rev-vdW-DF2 run on WMoO6 in P21/m, +1% biaxial strain in the (001) plane finished: mean atomic volume = 12.8 Å3/atom
r2SCAN run on BiAs in R3m, in the unit cell of SbAs finished: average nearest-neighbor distance = 2.781 Å, ⟨d⟩ from the Bi site to its 3 NNs = 2.781 Å
PBEsol run on AuCuSn2 in Imm2 finished: total DOS at the Fermi energy = 0.282 states/eV per atom
PBEsol run on YSc3InN5 in Cm finished: calculated bandgap energy = 0.66 eV